Calculated properties

an optimally tuned hybrid (PBE-based, with a spin-orbit correction) predicts that LiMg2InTe4 (I-42m, No. 121) has a calculated E_g,dir − E_g,fund (OT hybrid functional) of 0.00 eV.
an optimally tuned hybrid (PBE-based, with a spin-orbit correction) predicts that KLaCu2Sb2S6 (Pmn21, No. 31) has a calculated E_g,dir − E_g,fund (OT hybrid functional) of 0.05 eV.
an optimally tuned hybrid (PBE-based, with a spin-orbit correction) predicts that Be2GaAl3O8 (P21/c, No. 14) has a calculated E_g,dir − E_g,fund (OT hybrid functional) of 0.00 eV.
an optimally tuned hybrid (PBE-based, with a spin-orbit correction) gives cubic perovskite lead(II) zirconate a calculated E_g,dir − E_g,fund (OT hybrid functional) of 0.00 eV.
an optimally tuned hybrid (PBE-based, with a spin-orbit correction) gives Mg2Cd2Te3Se (C2) a calculated E_g,dir − E_g,fund (OT hybrid functional) of 0.00 eV.
an optimally tuned hybrid (PBE-based) predicts that CO2 (carbon dioxide) (Pnma, No. 62) has a calculated E_g,dir − E_g,fund (OT hybrid functional) of 0.00 eV, a SR exact-exchange weight from optimal tuning of 49.6 % and a mean-square spread of the Wannier orbital chosen for optimal tuning of 2.02 Å².
an optimally tuned hybrid (PBE-based, with a spin-orbit correction) gives PbTiO3 (lead(II) titanate) (R-3, No. 148) a calculated E_g,dir − E_g,fund (OT hybrid functional) of 0.39 eV.
an optimally tuned hybrid (PBE-based, with a spin-orbit correction) gives Mg2As2O7 (magnesium diarsenate) (P21/c, No. 14) a calculated E_g,dir − E_g,fund (OT hybrid functional) of 0.03 eV.
an optimally tuned hybrid (PBE-based, with a spin-orbit correction) gives CuAl2PN4 (Pmc21, No. 26) a calculated E_g,dir − E_g,fund (OT hybrid functional) of 0.33 eV.
an optimally tuned hybrid (PBE-based, with a spin-orbit correction) gives Li4CdGe2Te2Se5 (Cc) a calculated E_g,dir − E_g,fund (OT hybrid functional) of 0.16 eV.
an optimally tuned hybrid (PBE-based, with a spin-orbit correction) gives Ag2MgSn2Cl8 (Pnn2, No. 34) a calculated E_g,dir − E_g,fund (OT hybrid functional) of 0.04 eV.
an optimally tuned hybrid (PBE-based, with a spin-orbit correction) gives Hf3O3N2 (Cmc21, No. 36) a calculated E_g,dir − E_g,fund (OT hybrid functional) of 0.02 eV.
an optimally tuned hybrid (PBE-based, with a spin-orbit correction) predicts that Ag2MgSiSe3S (Cm, No. 8) has a calculated E_g,dir − E_g,fund (OT hybrid functional) of 0.06 eV.
an optimally tuned hybrid (PBE-based, with a spin-orbit correction) gives Cu2HgO4 (I41/a, No. 88) a calculated E_g,dir − E_g,fund (OT hybrid functional) of 0.03 eV.
an optimally tuned hybrid (PBE-based) gives MgSi2O5 (Pbcn, No. 60) a calculated E_g,dir − E_g,fund (OT hybrid functional) of 0.00 eV, a SR exact-exchange weight from optimal tuning of 38.0 % and a mean-square spread of the Wannier orbital chosen for optimal tuning of 0.81 Å².
an optimally tuned hybrid (PBE-based, with a spin-orbit correction) gives GaAlN2 (Pna21, No. 33) a calculated E_g,dir − E_g,fund (OT hybrid functional) of 0.00 eV.
an optimally tuned hybrid (PBE-based, with a spin-orbit correction) predicts that TiSn2O6 (P42/mnm, No. 136) has a calculated E_g,dir − E_g,fund (OT hybrid functional) of 0.00 eV.
an optimally tuned hybrid (PBE-based, with a spin-orbit correction) predicts that Tl2TiO3 (Pnma, No. 62) has a calculated E_g,dir − E_g,fund (OT hybrid functional) of 0.04 eV.
an optimally tuned hybrid (PBE-based, with a spin-orbit correction) gives GaAlTe2 (Cmc21, No. 36) a calculated E_g,dir − E_g,fund (OT hybrid functional) of 0.09 eV.
an optimally tuned hybrid (PBE-based, with a spin-orbit correction) predicts that B6AsP5 (P31m, No. 157) has a calculated E_g,dir − E_g,fund (OT hybrid functional) of 0.00 eV.
an optimally tuned hybrid (PBE-based, with a spin-orbit correction) predicts that SrCaYAgHg2O6 (P21/m, No. 11) has a calculated E_g,dir − E_g,fund (OT hybrid functional) of 0.12 eV.
an optimally tuned hybrid (PBE-based) predicts that MgBe12C5N2 (R-3m, No. 166) has a calculated E_g,dir − E_g,fund (OT hybrid functional) of 2.14 eV, a SR exact-exchange weight from optimal tuning of 27.6 % and a mean-square spread of the Wannier orbital chosen for optimal tuning of 1.89 Å².
an optimally tuned hybrid (PBE-based, with a spin-orbit correction) predicts that K2ZnH2Te (Pmmn, No. 59) has a calculated E_g,dir − E_g,fund (OT hybrid functional) of 0.04 eV.
an optimally tuned hybrid (PBE-based, with a spin-orbit correction) predicts that TaO(AsO4) (P21/c, No. 14) has a calculated E_g,dir − E_g,fund (OT hybrid functional) of 0.02 eV.
an optimally tuned hybrid (PBE-based, with a spin-orbit correction) gives HgF2·H2O (P21/m) a calculated E_g,dir − E_g,fund (OT hybrid functional) of 0.24 eV.
an optimally tuned hybrid (PBE-based, with a spin-orbit correction) predicts that (AsH3)(H2S)7(As4S4)4 (P1, No. 1) has a calculated E_g,dir − E_g,fund (OT hybrid functional) of 0.00 eV.
an optimally tuned hybrid (PBE-based, with a spin-orbit correction) gives chalcopyrite GaAlAs2 a calculated E_g,dir − E_g,fund (OT hybrid functional) of 0.00 eV.
an optimally tuned hybrid (PBE-based, with a spin-orbit correction) predicts that B20 ruthenium monosilicide has a calculated E_g,dir − E_g,fund (OT hybrid functional) of 0.10 eV.
an optimally tuned hybrid (PBE-based, with a spin-orbit correction) gives Bi3SbS6 (P21/m) a calculated E_g,dir − E_g,fund (OT hybrid functional) of 0.21 eV.
an optimally tuned hybrid (PBE-based, with a spin-orbit correction) predicts that LiSr3AlAs2Se2 (P2/m) has a calculated E_g,dir − E_g,fund (OT hybrid functional) of 0.00 eV.
an optimally tuned hybrid (PBE-based) gives alpha-aluminium trifluoride a calculated E_g,dir − E_g,fund (OT hybrid functional) of 0.00 eV, a SR exact-exchange weight from optimal tuning of 48.6 % and a mean-square spread of the Wannier orbital chosen for optimal tuning of 0.52 Å².
an optimally tuned hybrid (PBE-based, with a spin-orbit correction) gives γ-magnesium orthogermanate a calculated E_g,dir − E_g,fund (OT hybrid functional) of 0.00 eV.